Calculated properties

PBEsol gives orthorhombic SrCaAg3 (space group Cmcm) a N(E) within ~0.4 eV of E_F of 0.461 states/eV per atom.